Relaxed structures from a DFT study of the etch step (*Si)2(*SiH)GeH → the surface without it + GeH2(g) (GeH2 leaving, with its neighbour's H) on Si0.5Ge0.5(100)-(2×1), with one H on each dimer atom

They can include metastable forms, forms that only their symmetry keeps from distorting, and reference structures, such as a clean host or a free molecule. Many lattices were held, and may come from another functional. Learned potentials proposed many of the starting structures, and made any amorphous part.

A slab (27 Ge, 22 H and 28 Si atoms), relaxed in r2SCAN+rVV10 with the first 32 atoms held:
77
Lattice="11.0667 0 0 0 11.0667 0 0 0 25" pbc="T T F"
H 3.598 0.842 6.015
H 9.121 0.841 6.005
H 4.704 1.916 6.021
H 10.257 1.954 6.036
H 0.807 3.582 6.037
H 6.372 3.599 6.016
H 1.93 4.685 6.029
H 7.483 4.721 6.046
H 9.133 6.326 6.044
H 3.584 6.371 6
H 4.724 7.489 6.036
H 10.237 7.505 6.044
H 0.831 9.102 6.049
H 6.342 9.119 6.042
H 1.928 10.234 6.016
H 7.467 10.225 6.018
Ge 2.767 0 6.959
Ge 8.3 0 6.959
Si 0 2.767 6.959
Ge 5.533 2.767 6.959
Ge 2.767 5.533 6.959
Si 8.3 5.533 6.959
Si 0 8.3 6.959
Si 5.533 8.3 6.959
Si 1.383 1.383 8.343
Ge 6.917 1.383 8.343
Si 4.15 4.15 8.343
Ge 9.683 4.15 8.343
Si 1.383 6.917 8.343
Si 6.917 6.917 8.343
Ge 4.15 9.683 8.343
Ge 9.683 9.683 8.343
Si 5.528 0 9.711
Si 2.728 2.804 9.668
Si 0.077 5.489 9.685
Ge 5.544 5.537 9.735
Si 8.249 8.309 9.687
Ge 11.062 0.033 9.774
Ge 8.327 2.752 9.808
Ge 2.748 8.281 9.761
Ge 9.686 6.874 10.93
Ge 4.102 1.397 11.014
Si 1.386 4.107 11.129
Si 6.953 4.197 11.108
Si 1.374 9.683 11.101
Ge 6.877 9.697 11.148
Si 9.71 1.387 11.239
Ge 4.182 6.927 11.238
Ge 5.535 2.802 12.39
Si 8.335 5.609 12.391
Ge 10.986 8.266 12.39
Si 2.741 11.054 12.387
Si 0.042 2.745 12.568
Ge 2.743 5.489 12.606
Ge 8.304 11.053 12.643
Si 5.551 8.347 12.658
Si 1.377 1.229 13.85
Si 7.197 7.078 13.841
Ge 9.743 4.276 13.88
Si 9.525 9.389 13.895
Si 4.052 9.778 13.867
Ge 6.824 1.464 13.962
Ge 4.28 4.153 13.977
Ge 1.244 6.872 13.971
Si 4.965 0.478 15.13
Ge 7.823 3.386 15.136
Si 6.214 5.244 15.109
Ge 2.194 8.834 15.101
Si 0.331 10.445 15.054
Ge 3.224 2.2 15.158
Si 10.378 6.184 15.202
H 5.307 0.076 16.525
H 5.837 5.582 16.513
H 0.045 10.881 16.453
H 2.814 2.529 16.614
H 8.212 3.054 16.596
H 2.575 8.519 16.567

A slab (27 Ge, 22 H and 28 Si atoms), relaxed in r2SCAN+rVV10 with the first 32 atoms held:
77
Lattice="11.0667 0 0 0 11.0667 0 0 0 25" pbc="T T F"
H 3.598 0.842 6.015
H 9.121 0.841 6.005
H 4.704 1.916 6.021
H 10.257 1.954 6.036
H 0.807 3.582 6.037
H 6.372 3.599 6.016
H 1.93 4.685 6.029
H 7.483 4.721 6.046
H 9.133 6.326 6.044
H 3.584 6.371 6
H 4.724 7.489 6.036
H 10.237 7.505 6.044
H 0.831 9.102 6.049
H 6.342 9.119 6.042
H 1.928 10.234 6.016
H 7.467 10.225 6.018
Ge 2.767 0 6.959
Ge 8.3 0 6.959
Si 0 2.767 6.959
Ge 5.533 2.767 6.959
Ge 2.767 5.533 6.959
Si 8.3 5.533 6.959
Si 0 8.3 6.959
Si 5.533 8.3 6.959
Si 1.383 1.383 8.343
Ge 6.917 1.383 8.343
Si 4.15 4.15 8.343
Ge 9.683 4.15 8.343
Si 1.383 6.917 8.343
Si 6.917 6.917 8.343
Ge 4.15 9.683 8.343
Ge 9.683 9.683 8.343
Si 2.748 2.783 9.663
Si 0.067 5.5 9.7
Ge 5.54 5.533 9.746
Si 8.235 8.322 9.667
Si 5.545 11.051 9.715
Ge 0 0.039 9.783
Ge 8.333 2.759 9.797
Ge 2.738 8.277 9.757
Ge 9.643 6.911 10.922
Ge 4.129 1.372 11.018
Si 1.408 4.091 11.106
Si 6.966 4.188 11.113
Si 1.375 9.678 11.111
Si 9.724 1.43 11.236
Ge 4.147 6.924 11.237
Ge 6.892 9.682 11.165
Ge 5.562 2.782 12.395
Si 8.356 5.598 12.395
Ge 10.987 8.244 12.397
Si 2.769 11.026 12.392
Ge 8.339 0.018 12.608
Si 0.087 2.769 12.579
Ge 2.728 5.449 12.618
Si 5.527 8.314 12.637
Si 1.459 1.255 13.849
Ge 9.922 4.476 13.861
Ge 1.016 6.676 13.924
Si 7.049 6.959 13.864
Si 9.66 9.586 13.931
Si 4.031 9.697 13.875
Ge 6.904 1.49 13.962
Ge 4.266 4.09 13.984
Si 0.452 10.524 15.042
Si 5.014 0.43 15.126
Si 6.146 5.147 15.094
Si 8.94 7.682 15.099
Ge 2.104 8.691 15.109
Ge 3.282 2.161 15.162
Ge 7.955 3.478 15.159
H 0.133 10.916 16.447
H 5.357 0.034 16.524
H 5.808 5.532 16.496
H 2.863 2.489 16.614
H 8.257 3.103 16.631
H 2.519 8.435 16.58

A slab (28 Ge, 24 H and 28 Si atoms), relaxed in r2SCAN+rVV10 with the first 32 atoms held:
80
Lattice="11.0667 0 0 0 11.0667 0 0 0 25" pbc="T T F"
H 3.598 0.842 6.015
H 9.121 0.841 6.005
H 4.704 1.916 6.021
H 10.257 1.954 6.036
H 0.807 3.582 6.037
H 6.372 3.599 6.016
H 1.93 4.685 6.029
H 7.483 4.721 6.046
H 9.133 6.326 6.044
H 3.584 6.371 6
H 4.724 7.489 6.036
H 10.237 7.505 6.044
H 0.831 9.102 6.049
H 6.342 9.119 6.042
H 1.928 10.234 6.016
H 7.467 10.225 6.018
Ge 2.767 0 6.959
Ge 8.3 0 6.959
Si 0 2.767 6.959
Ge 5.533 2.767 6.959
Ge 2.767 5.533 6.959
Si 8.3 5.533 6.959
Si 0 8.3 6.959
Si 5.533 8.3 6.959
Si 1.383 1.383 8.343
Ge 6.917 1.383 8.343
Si 4.15 4.15 8.343
Ge 9.683 4.15 8.343
Si 1.383 6.917 8.343
Si 6.917 6.917 8.343
Ge 4.15 9.683 8.343
Ge 9.683 9.683 8.343
Si 2.724 2.807 9.675
Si 0.058 5.508 9.707
Ge 5.535 5.533 9.733
Ge 2.747 8.282 9.745
Si 8.258 8.299 9.685
Si 5.548 11.048 9.717
Ge -0.001 0.043 9.767
Ge 8.33 2.748 9.793
Ge 4.117 1.384 10.993
Ge 9.665 6.898 10.986
Si 1.37 4.121 11.142
Si 6.945 4.175 11.084
Si 1.389 9.694 11.077
Si 9.721 1.409 11.229
Ge 4.147 6.915 11.224
Ge 6.907 9.661 11.168
Ge 5.539 2.776 12.373
Si 8.313 5.545 12.385
Ge 11.05 8.293 12.387
Si 2.769 11.049 12.366
Ge 8.332 0.006 12.623
Si 0.033 2.767 12.589
Ge 2.714 5.5 12.631
Si 5.522 8.308 12.634
Si 1.46 1.284 13.823
Si 6.953 6.81 13.828
Ge 6.83 1.439 13.947
Ge 9.694 4.284 13.901
Si 9.808 9.649 13.898
Si 4.074 9.765 13.85
Ge 4.223 4.078 13.953
Ge 1.221 6.925 13.981
Si 4.993 0.446 15.119
Si 6.072 5.054 15.13
Ge 8.564 8.021 15.111
Ge 2.259 8.836 15.126
Si 0.534 10.59 15.088
Ge 3.259 2.175 15.153
Ge 7.811 3.32 15.16
Si 10.878 5.681 15.51
H 9.674 6.861 15.72
H 5.346 0.033 16.509
H 5.732 5.493 16.515
H 8.07 8.465 16.502
H 0.166 11.005 16.474
H 2.826 2.515 16.596
H 8.18 2.971 16.621
H 2.668 8.536 16.587

A slab (27 Ge, 22 H and 28 Si atoms), relaxed in r2SCAN+rVV10 with the first 32 atoms held:
77
Lattice="11.0667 0 0 0 11.0667 0 0 0 25" pbc="T T F"
H 3.598 0.842 6.015
H 9.121 0.841 6.005
H 4.704 1.916 6.021
H 10.257 1.954 6.036
H 0.807 3.582 6.037
H 6.372 3.599 6.016
H 1.93 4.685 6.029
H 7.483 4.721 6.046
H 9.133 6.326 6.044
H 3.584 6.371 6
H 4.724 7.489 6.036
H 10.237 7.505 6.044
H 0.831 9.102 6.049
H 6.342 9.119 6.042
H 1.928 10.234 6.016
H 7.467 10.225 6.018
Ge 2.767 0 6.959
Ge 8.3 0 6.959
Si 0 2.767 6.959
Ge 5.533 2.767 6.959
Ge 2.767 5.533 6.959
Si 8.3 5.533 6.959
Si 0 8.3 6.959
Si 5.533 8.3 6.959
Si 1.383 1.383 8.343
Ge 6.917 1.383 8.343
Si 4.15 4.15 8.343
Ge 9.683 4.15 8.343
Si 1.383 6.917 8.343
Si 6.917 6.917 8.343
Ge 4.15 9.683 8.343
Ge 9.683 9.683 8.343
Si 2.729 2.803 9.672
Si 0.077 5.489 9.685
Ge 5.549 5.528 9.739
Si 8.244 8.313 9.678
Si 5.53 11.066 9.711
Ge 0.002 0.029 9.768
Ge 8.326 2.754 9.809
Ge 2.747 8.28 9.763
Ge 9.68 6.884 10.91
Ge 4.108 1.395 11.015
Si 1.381 4.104 11.135
Si 6.966 4.204 11.121
Si 1.371 9.681 11.104
Ge 6.877 9.694 11.149
Si 9.707 1.372 11.224
Ge 4.186 6.929 11.238
Ge 5.548 2.798 12.392
Si 8.357 5.625 12.394
Ge 10.973 8.266 12.379
Si 2.75 11.045 12.387
Si 0.043 2.718 12.555
Ge 2.749 5.478 12.614
Ge 8.312 11.045 12.642
Si 5.561 8.336 12.661
Si 7.215 7.083 13.845
Si 1.394 1.224 13.85
Ge 9.743 4.289 13.852
Ge 1.205 6.921 13.947
Si 9.532 9.39 13.894
Si 4.065 9.773 13.867
Ge 6.842 1.464 13.962
Ge 4.293 4.141 13.983
Si 0.349 10.443 15.049
Si 4.986 0.469 15.131
Ge 7.855 3.378 15.146
Si 6.233 5.234 15.099
Ge 2.215 8.828 15.112
Ge 3.24 2.19 15.164
Si 0.441 5.098 15.273
H 0.059 10.876 16.448
H 5.333 0.057 16.522
H 5.862 5.565 16.507
H 2.825 2.519 16.615
H 8.236 3.044 16.609
H 2.592 8.505 16.576
